## Th3Si(P2O7)4 [P1]
DFT (r2SCAN) results
energy relative to competing phases: 34 meV atom⁻¹